Computed values

Au4CuBi4 (space group I-42m, #121), under 4 GPa; r²SCAN; density of states within about 0.2 eV of the Fermi level: 0.440 states/eV per atom
HfTiVTe6 (space group P3m1); rev-vdW-DF2; density of states within about 0.2 eV of the Fermi level: 0.564 states/eV per atom; spin polarisation near the Fermi level: 38.34 %; largest spin moment on one atom: 1.341 μB
HfCu2 (space group I4/mmm, #139); LDA; density of states within about 0.2 eV of the Fermi level: 0.486 states/eV per atom; mean Fermi velocity: 2.663 10⁵ m/s
hexagonal GST225 (space group P-3m1, #164), applied [1-100]–[0001] shear of +4.5%; rev-vdW-DF2 (remark: doubtful: the k-mesh, or the interpolation on it, may be too coarse); density of states within about 0.2 eV of the Fermi level: 0.125 states/eV per atom
La2Ru2CPb2 (space group C2/m), at 1 GPa; AM05; density of states within about 0.2 eV of the Fermi level: 0.588 states/eV per atom
Zr2IrRu3 (space group R-3m), +0.75% biaxial strain in the (0001) plane; optB88-vdW (remark: doubtful: the average over energy may be far from the value at the Fermi level itself, and can even change the other way); density of states within about 0.2 eV of the Fermi level: 1.160 states/eV per atom
Fe3Pt4Cu (space group P4/mmm); HSE06; density of states within about 0.2 eV of the Fermi level: 0.419 states/eV per atom; spin polarisation near the Fermi level: -46.05 %; largest spin moment on one atom: 3.538 μB
Mn2FePtPd2 (space group P4mm), +3% uniaxial strain along [110], other dimensions held; PBEsol (remark: not the ground state); density of states within about 0.2 eV of the Fermi level: 0.606 states/eV per atom; spin polarisation near the Fermi level: -50.64 %; largest spin moment on one atom: 3.847 μB; energy relative to the unstrained cell: 8.777 meV/atom; uniaxial stress, positive in tension: 6.684 GPa